{"formula": "Nb2Fe3Ge", "sg": "P63/mmc", "xc": "r2SCAN", "resistivity–mean free path product along the worst axis [×10⁻¹⁶ Ω m²]": 25.4}
{"formula": "Ac6TeO12", "sg": "#148", "xc": "r2SCAN", "convex hull distance ΔE_hull [meV atom⁻¹]": 0.0, "cohesive energy Ec [eV atom⁻¹]": 6.23, "density [g/cm^3]": 8.26, "spin-orbit-corrected formation energy per atom [eV atom⁻¹]": -3.193}
{"formula": "Sr2AgF8", "sg": "#71", "xc": "r2SCAN shifted to the HSE06 gap", "static refractive index n(0)": 1.86, "ε∞": 3.45, "refractive index at 589 nm": 1.99, "optical birefringence (λ → ∞)": 0.429, "Δn at 589 nm": 0.509, "Abbe number Vd": 6.6}
{"formula": "ordered Rb0.8K0.2Br", "sg": "#71", "xc": "r2SCAN+rVV10 shifted to the HSE06 gap", "static refractive index n(0)": 1.60, "ε∞": 2.57, "refractive index at 589 nm": 1.62, "optical birefringence (λ → ∞)": 0.000, "Δn at 589 nm": 0.000, "Abbe number Vd": 39}
{"formula": "BaAg2SnTe3Se", "sg": "#1", "xc": "r2SCAN+rVV10", "main component Vzz of the EFG tensor at Se [×10²¹ V/m²]": 27.4, "selenium electric field gradient (EFG) asymmetry parameter": 0.59}
{"formula": "Cd2MnSbO6", "sg": "#12", "case": "121Sb Mössbauer spectrum", "xc": "r2SCAN", "Sb isomer shift δ (vs. InSb) [mm/s]": 7.78, "quadrupolar coupling constant at the Sb nucleus [mm/s]": 5.25, "main component Vzz of the EFG tensor at Sb [×10²¹ V/m²]": -12.0, "antimony electric field gradient (EFG) asymmetry parameter": 0.05}
{"formula": "C7H4Cu2N6", "sg": "#19", "xc": "r2SCAN+rVV10", "Cu 3d electron count per atom (filled states)": 9.7, "Cu 3d-band center vs. VBM (occupied states) [eV]": -1.20, "C 2p electron count per atom (filled states)": 2.5, "C 2p-band center vs. VBM (occupied states) [eV]": -5.80, "N 2p electron count per atom (filled states)": 3.3, "N 2p-band center vs. VBM (occupied states) [eV]": -5.49}
{"formula": "Pd5Pt4Al4", "sg": "#87", "xc": "r2SCAN", "resistivity–mean free path product along the worst axis [×10⁻¹⁶ Ω m²]": 15.7}
{"formula": "SrGa2Te2Se2", "sg": "#66", "xc": "r2SCAN+rVV10", "incompressibility [GPa]": 32}
{"formula": "Ca3GeO4Cl2", "sg": "Pnma", "xc": "r2SCAN", "first-neighbor distance r(Ge–O) [Å]": 1.75, "first-neighbor distance r(Ca–O) [Å]": 2.27, "first-neighbor distance r(Ca–Cl) [Å]": 2.79}
{"formula": "Sc2Rh2O7", "sg": "#227", "xc": "r2SCAN", "E_form [eV atom⁻¹]": -2.2}
{"formula": "La4Ga3", "sg": "#166", "xc": "r2SCAN", "interband imaginary permittivity ε″ at 0.5 eV": 68, "interband imaginary permittivity ε″ at 0.75 eV": 41, "interband imaginary permittivity ε″ at 1 eV": 41, "interband imaginary permittivity ε″ at 1.25 eV": 35, "interband imaginary permittivity ε″ at 1.5 eV": 27, "interband imaginary permittivity ε″ at 2 eV": 20}
{"formula": "Ce4Pd12Sn25", "sg": "#204", "xc": "r2SCAN", "E_form [eV atom⁻¹]": -0.5}
{"formula": "AuGeTe3", "sg": "#12", "xc": "r2SCAN+rVV10", "L*": 70, "color coordinate a*": 4, "b* value": 4, "CIELAB chroma C*": 6}
{"formula": "Cs2BeSnTe4", "sg": "#70", "xc": "r2SCAN+rVV10", "Cs 5p electron count per atom (filled states)": 6.0, "Cs 5p-band center vs. VBM (occupied states) [eV]": -8.52, "Sn 5s electron count per atom (filled states)": 1.3, "Sn 5s-band center vs. VBM (occupied states) [eV]": -7.72, "Sn 5p electron count per atom (filled states)": 2.3, "Te 5s electron count per atom (filled states)": 1.7}
{"formula": "Ce4CO3", "sg": "#166", "xc": "r2SCAN", "Bader volume averaged over Ce sites [Å^3]": 19.3, "Bader volume averaged over C sites [Å^3]": 16.0, "Bader volume averaged over O sites [Å^3]": 12.5}
{"formula": "NbFeSb half-Heusler", "case": "57Fe Mössbauer spectrum", "xc": "r2SCAN", "Fe isomer shift relative to α-Fe [mm/s]": 0.03, "Mössbauer quadrupole splitting of iron [mm/s]": 0.00}
{"formula": "Y4PdTe2Se", "sg": "#10", "xc": "r2SCAN+rVV10", "incompressibility [GPa]": 67}
{"formula": "Y3SnSe2", "sg": "#15", "xc": "r2SCAN+rVV10", "volume-specific absorption cross-section σ_abs/V of a small sphere in H₂O (400–700 nm) [μm²/μm³]": 16, "volume-specific absorption cross-section σ_abs/V of a small sphere in H₂O (700–1350 nm) [μm²/μm³]": 12}
{"formula": "Rh7Sb", "sg": "#225", "xc": "r2SCAN", "shear modulus [GPa]": 125, "modulus of elasticity in tension [GPa]": 323, "transverse contraction ratio": 0.29, "density [g/cm^3]": 12.1, "bulk modulus [GPa]": 253, "universal anisotropy index (5G_V/GR + KV/KR − 6)": 0.40}
{"formula": "Hf3Zr2Rh2", "sg": "#12", "xc": "r2SCAN", "interband imaginary permittivity ε″ at 3 eV": 13, "interband imaginary permittivity ε″ at 5 eV": 11}
{"formula": "WPd3Cu2", "sg": "#123", "xc": "r2SCAN", "theoretical band gap with SOC [eV]": 0.00}
{"formula": "ZrRhAs", "sg": "F-43m", "xc": "r2SCAN", "elastic tensor component C11 [GPa]": 227, "elastic tensor component C12 [GPa]": 126, "elastic tensor component C44 [GPa]": 74.4}
{"formula": "Ti4Co5Zn", "sg": "#123", "xc": "r2SCAN", "resistivity–mean free path product along the worst axis [×10⁻¹⁶ Ω m²]": 269}